## Sr2Ta2O7 (space group C2/m)
evGW0@r²SCAN results
calculated smallest direct gap: 6.824 eV
experimental value: Sr2Ta2O7 (Cmcm): band gap = 4.5 eV

## In4GeO4 (space group Cmc21, no. 36)
HSE06 results
calculated smallest direct gap: 1.610 eV